Simulation summary

- VFeIrGa (F-43m), 193Ir Mössbauer spectrum: r²SCAN quadrupole splitting (QS) at the Ir site -0.12 mm/s, Vzz at the Ir nucleus -0.80 ×10²¹ V/m², asymmetry parameter η of the Ir EFG tensor 0.00